According to PBEsol, orthorhombic Nb₄Mo₃Fe (Pmmm) has a cell parameter a of 3.166 Å, a b-axis lattice constant of 4.465 Å and a c lattice constant of 8.900 Å.
At the PET-OMAD-S (machine-learned potential) level, CsMgTlTe2 (C2/m) shows a bulk modulus B_0 of 13 GPa.
According to r2SCAN, a (010) slab of orthorhombic InAl₄As₃Sb₂ (Imm2) (4.2-Å-thick slab) has an ionization energy of 5.27 eV.
At the MACE-MPA-0+D3(BJ) (machine-learned potential) level, the point defect Al(Zn) (site 1 of 2) in rhombohedral HgZn₂S₃ (R3m) (1 of 8 replaced) shows a substitutional energy of -0.49 eV.
At the HISS level, a (112̄0) slab of trigonal LaPbSbO₆ (P312) (8.2-Å-thick slab) shows an ionization energy of 8.34 eV.
According to PET-OMAD-S (machine-learned potential), orthorhombic V₂AuS₄ (Imm2) has a bulk modulus B_0 of 75 GPa.
According to HISS, a (100) slab of tetragonal NbMoN (P4/nmm) (9.2-Å-thick slab) has a work function φ of 3.70 eV.
At the HSEsol level, a neutral Bi vacancy in Hf3Zr3GaBi2 (P-62m) (27-atom cell) shows an electronic density of states near the Fermi level (within about 0.4 eV) of 0.469 states/eV per atom.
At the PBEsol level, a (100) slab of tetragonal TbAg₂Si₂ (I4/mmm) (4.1-Å-thick slab) shows a total magnetic moment per atom of 1.18 μB/atom.
According to r2SCAN, the neutral point defect Va(Al) (5-fold site) in tetragonal LaGaAl₃ (I4mm) (45-site supercell) has an electronic density of states near the Fermi level (within about 0.4 eV) of 0.427 states/eV per atom.
At the LDA level, a (100) slab of monoclinic Hf₂Ni₂Zn₃ (C2/m) (4.1-Å-thick slab) shows an electronic density of states near the Fermi level (within about 0.2 eV) of 0.927 states/eV per atom.
At the rev-vdW-DF2 level, a sheet of HfTaNb2S8 (C2/m) (2 layers) shows an electronic density of states near the Fermi level (within about 0.2 eV) of 0.378 states/eV per atom.
At the r2SCANh level, the point defect Cu(V) in scheelite ScVO₄ (1 of 10 replaced) shows a total spin magnetic moment of the cell of 4 μB and a largest local spin magnetic moment μ_spin of 0.997 μB.
According to PBEsol, the neutral point defect Va(O) (site 2 of 4) in triclinic MnVP₂O₈F₂ (P1̄) (28-site supercell) has a calculated energy gap between occupied and unoccupied states of 0.060 eV.
At the r2SCAN level, orthorhombic Au₂Al (Pnma) (remark: doubtful: it includes the strain energy of another functional's geometry) shows a formation energy of -0.32 eV atom⁻¹. In the lab, Au2Al (phase not stated) shows a formation enthalpy of -25 kcal/mol (298 K).
At the r2SCAN level, tetragonal Ba₂AgZn₃In₄ (P4̄m2) shows an electronic density of states near the Fermi level (within about 0.4 eV) of 0.500 states/eV per atom.